First-principles data

According to ωB97M-V//ωB97X-D3(BJ), gaseous MoCl3I⁻ (quartet, anion of: trichloroiodomolybdenum) (remark: the doublet is spin-contaminated, so the true gap may differ much) has an electronic energy of the S = 1/2 state relative to the S = 3/2 state of 0.44 eV.
According to B2GP-PLYP-D3(BJ)//ωB97X-D3(BJ), gaseous MnBr(CO)2⁻ (quartet, anion of: bromodicarbonylmanganese) (remark: the doublet is spin-contaminated, so the true gap may differ much; a ground state's spin is unsure) has an electronic energy of the S = 1/2 state relative to the S = 3/2 state of -0.01 eV.
According to ωB97M-V//ωB97X-D3(BJ), gaseous MoO⁻ (quartet, anion of: molybdenum monoxide) (remark: the doublet is spin-contaminated, so the true gap may differ much; a ground state's spin is unsure) has an electronic energy of the S = 1/2 state relative to the S = 3/2 state of 0.27 eV.
According to r2SCAN-D4//ωB97X-D3(BJ), gaseous WCl3(NH2)⁻ (quartet, anion of: amidotrichlorotungsten) (remark: the doublet is spin-contaminated, so the true gap may differ much) has an electronic energy of the S = 1/2 state relative to the S = 3/2 state of 0.23 eV.
According to r2SCAN-D4//ωB97X-D3(BJ), gaseous TiH2⁻ (quartet, anion of: titanium dihydride) (remark: the doublet is spin-contaminated, so the true gap may differ much; a ground state's spin is unsure) has an electronic energy of the S = 1/2 state relative to the S = 3/2 state of 0.14 eV.
According to r2SCAN-D4//ωB97X-D3(BJ), gaseous PdOBr (name: bromooxopalladium) (remark: the doublet is spin-contaminated, so the true gap may differ much) has an electronic energy of the S = 1/2 state relative to the S = 3/2 state of 0.23 eV.
At the r2SCAN-D4//ωB97X-D3(BJ) level, gaseous IrHCl2⁺ (quartet, cation of: dichlorohydridoiridium) (remark: the doublet is spin-contaminated, so the true gap may differ much) shows an electronic energy of the S = 1/2 state relative to the S = 3/2 state of 0.16 eV.
According to B2GP-PLYP-D3(BJ)//ωB97X-D3(BJ), gaseous ReCl3⁺ (quartet, cation of: rhenium trichloride) (remark: the doublet is spin-contaminated, so the true gap may differ much) has an electronic energy of the S = 1/2 state relative to the S = 3/2 state of 0.53 eV.
At the ωB97M-V//ωB97X-D3(BJ) level, gaseous WOF (name: fluorooxotungsten) (remark: the doublet is spin-contaminated, so the true gap may differ much) shows an electronic energy of the S = 1/2 state relative to the S = 3/2 state of 0.39 eV.
At the ωB97M-V//ωB97X-D3(BJ) level, gaseous Nb(NH2)3⁻ (quartet, anion of: triamidoniobium) (remark: a ground state's spin is unsure) shows an electronic energy of the S = 1/2 state relative to the S = 3/2 state of -0.01 eV.
According to ωB97M-V//ωB97X-D3(BJ), gaseous Rh(C5Me5)⁻ (quartet, anion of: (pentamethylcyclopentadienyl)rhodium) (remark: the doublet is spin-contaminated, so the true gap may differ much) has an electronic energy of the S = 1/2 state relative to the S = 3/2 state of 0.26 eV.
At the B2GP-PLYP-D3(BJ)//ωB97X-D3(BJ) level, gaseous MoF3Cl⁻ (quartet, anion of: chlorotrifluoromolybdenum) (remark: the doublet is spin-contaminated, so the true gap may differ much) shows an electronic energy of the S = 1/2 state relative to the S = 3/2 state of 0.50 eV.
According to ωB97M-V//ωB97X-D3(BJ), gaseous RhCp(OH2)⁻ (quartet, in loosely held pieces, anion of: aqua(cyclopentadienyl)rhodium) has an electronic energy of the S = 1/2 state relative to the S = 3/2 state of 0.16 eV.
At the B2GP-PLYP-D3(BJ)//ωB97X-D3(BJ) level, gaseous WOCl (name: chlorooxotungsten) (remark: the doublet is spin-contaminated, so the true gap may differ much) shows an electronic energy of the S = 1/2 state relative to the S = 3/2 state of 0.46 eV.
At the PBE0-D3(BJ)//ωB97X-D3(BJ) level, gaseous TiClI⁻ (quartet, anion of: chloroiodotitanium) (remark: a ground state's spin is unsure) shows an electronic energy of the S = 1/2 state relative to the S = 3/2 state of 0.28 eV.
According to PBE0-D3(BJ)//ωB97X-D3(BJ), gaseous Ru(allyl)Br⁺ (quartet, cation of: (allyl)bromoruthenium) (remark: a ground state's spin is unsure) has an electronic energy of the S = 1/2 state relative to the S = 3/2 state of 0.15 eV.